Simulation summary

AM05 run on AgTlO2 (space group R-3m), Au substituting for Ag, 6.25% Au (remark: doubtful) finished: electronic density of states near the Fermi level (within about 0.4 eV) = 0.301 states/eV per atom
r2SCAN run on HfTaN (space group P4/nmm) finished: electronic density of states near the Fermi level (within about 0.4 eV) = 0.435 states/eV per atom
LDA run on MoRuIr6Co4 (space group P-1) finished: electronic density of states near the Fermi level (within about 0.4 eV) = 1.217 states/eV per atom, spin polarisation near the Fermi level = -3.15 %, maximum site-projected spin moment = 0.373 Bohr magnetons
rev-vdW-DF2 run on TiTaW4 (space group Cmmm), Hf substituting for Ti, 1 in 6 finished: electronic density of states near the Fermi level (within about 0.4 eV) = 0.697 states/eV per atom
PBEsol run on B2 PdCu finished: electronic density of states near the Fermi level (within about 0.4 eV) = 1.103 states/eV per atom
r²SCAN+rVV10 run on 2H-NbS2 (space group P6_3/mmc), substitutional W on the Nb site, 1 in 8 (remark: doubtful: the cells may differ in a second way, such as a distortion that only some of them made, so their differences needn't come from the stated change) finished: electronic density of states near the Fermi level (within about 0.4 eV) = 0.579 states/eV per atom
PBEsol run on Mo9Pt2Ag (space group P2/m), neutral missing Pt atom, 24-atom cell finished: electronic density of states near the Fermi level (within about 0.4 eV) = 0.817 states/eV per atom
r²SCAN+SOC run on 6R-TaSe2 (space group R3m), Y substituting for Ta (site 1 of 2), 1 in 8 (remark: doubtful: the cells may differ in a second way, such as a distortion that only some of them made, so their differences needn't come from the stated change) finished: electronic density of states near the Fermi level (within about 0.4 eV) = 0.418 states/eV per atom
r2SCAN run on Y5Ge3O (space group P63/mcm), Lu substituting for Y (8-fold site), 1 in 20 finished: electronic density of states near the Fermi level (within about 0.4 eV) = 0.378 states/eV per atom
BEEF-vdW run on SrCa5Ag6 (space group P2/m), neutral Ag vacancy (next to 6 Ag, 6 Ca and 2 Sr), 24-atom cell finished: electronic density of states near the Fermi level (within about 0.4 eV) = 0.709 states/eV per atom
r²SCAN-L run on Zr4NbAu3 (space group P4/mmm) finished: electronic density of states near the Fermi level (within about 0.4 eV) = 1.113 states/eV per atom
HSE06 run on Y2ZnAl (space group P4/mmm), neutral missing Y atom, 32-atom cell finished: electronic density of states near the Fermi level (within about 0.4 eV) = 0.540 states/eV per atom
HSE06 run on Ti5Sn3 (space group P6_3/mcm), substitutional Pb on the Ti site (8-fold site), 1 in 20 finished: electronic density of states near the Fermi level (within about 0.4 eV) = 0.546 states/eV per atom
PBEsol run on Sc4Ir2PdZn (space group R-3m), substitutional Ga on the Zn site, 1 in 4 finished: electronic density of states near the Fermi level (within about 0.4 eV) = 0.564 states/eV per atom
r2SCAN run on Fe3Co3Pt2Ni2 (space group P4mm), neutral Co antisite on the Pt site (next to 8 Ni and 4 Pt), 40-atom cell finished: electronic density of states near the Fermi level (within about 0.4 eV) = 0.582 states/eV per atom, spin polarisation near the Fermi level = -54.89 %, net spin magnetic moment per cell = 68.63 Bohr magnetons, maximum site-projected spin moment = 3.179 Bohr magnetons
BEEF-vdW run on ScNi9In2 (space group C2/m), Pb substituting for In, 1 in 6 finished: electronic density of states near the Fermi level (within about 0.4 eV) = 1.105 states/eV per atom, spin polarisation near the Fermi level = -21.34 %, net spin magnetic moment per cell = 6.063 Bohr magnetons, maximum site-projected spin moment = 0.291 Bohr magnetons
vdW-DF2 run on Mg3Sc4Al (space group P4/mmm) finished: electronic density of states near the Fermi level (within about 0.4 eV) = 0.990 states/eV per atom
LDA run on V2MoSi (space group P42/mmc) (remark: doubtful: the average over energy may be far from the value at the Fermi level itself, and can even change the other way) finished: electronic density of states near the Fermi level (within about 0.4 eV) = 0.831 states/eV per atom
LDA run on Cu2GeS3 (space group Imm2), substitutional Se on the S site (next to 3 Cu and 1 Ge), 1 in 15 finished: electronic density of states near the Fermi level (within about 0.4 eV) = 0.154 states/eV per atom
r2SCAN run on CoCN2 (space group P63/mmc), neutral C vacancy, 32-atom cell finished: electronic density of states near the Fermi level (within about 0.4 eV) = 0.328 states/eV per atom
SOGGA run on Ca3PtNi8 (space group R-3m), substitutional Sr on the Ca site (20-fold site), 1 in 9 finished: electronic density of states near the Fermi level (within about 0.4 eV) = 1.117 states/eV per atom, spin polarisation near the Fermi level = -29.12 %, net spin magnetic moment per cell = 7.638 Bohr magnetons, maximum site-projected spin moment = 0.389 Bohr magnetons
r2SCAN run on Ta4AuC2As (space group P-6m2), Sb substituting for As, 1 in 4 finished: electronic density of states near the Fermi level (within about 0.4 eV) = 0.342 states/eV per atom
HSE06 run on Ti3TaAl2C2 (space group P3m1), substitutional Hf on the Ti site (site 2 of 3), 1 in 12 finished: electronic density of states near the Fermi level (within about 0.4 eV) = 0.266 states/eV per atom
N12 run on Ti4AuZn (space group P4/mmm), substitutional W on the Ti site (next to 8 Ti and 4 Zn), 1 in 16 finished: electronic density of states near the Fermi level (within about 0.4 eV) = 0.937 states/eV per atom
PBEsol+SOC run on TbB6 (space group Pm-3m) finished: electronic density of states near the Fermi level (within about 0.4 eV) = 0.807 states/eV per atom, maximum site-projected spin moment = 5.425 Bohr magnetons, maximum magnitude of the site-projected orbital moment = 2.077 Bohr magnetons
TM run on TiAl3 (space group I4/mmm), substitutional Fe on the Al site (site 2 of 5), 8.33% Fe finished: electronic density of states near the Fermi level (within about 0.4 eV) = 0.486 states/eV per atom, spin polarisation near the Fermi level = -4.07 %, net spin magnetic moment per cell = 1.836 Bohr magnetons, maximum site-projected spin moment = 2.090 Bohr magnetons
HSE06 run on Mg6RhAg (space group C2/m), substitutional In on the Mg site (13-fold site), 1 in 24 finished: electronic density of states near the Fermi level (within about 0.4 eV) = 0.264 states/eV per atom
PBEsol run on Ti2CN (space group P-1), neutral N antisite on the C site (site 1 of 2), 24-atom cell finished: electronic density of states near the Fermi level (within about 0.4 eV) = 0.330 states/eV per atom
EV93 run on ordered IrGa0.2Al0.8 (space group P4/mmm), neutral missing Al atom (site 2 of 2), 40-atom cell finished: electronic density of states near the Fermi level (within about 0.4 eV) = 0.160 states/eV per atom
r2SCAN run on MgYCoCu3 (space group R3m) finished: electronic density of states near the Fermi level (within about 0.4 eV) = 0.631 states/eV per atom, alloy formation enthalpy from the F-43m parent compounds MgYCu4 and MgYCo4 = 81.13 meV per atom
HSE06 run on TaIrSi (space group P2_1/m), substitutional Ga on the Si site (next to 5 Ir and 4 Ta), 1 in 12 finished: electronic density of states near the Fermi level (within about 0.4 eV) = 0.277 states/eV per atom
PBEsol run on La2Ni2GeSi (space group P4mm), substitutional Cu on the Si site, 1 in 4 finished: electronic density of states near the Fermi level (within about 0.4 eV) = 0.796 states/eV per atom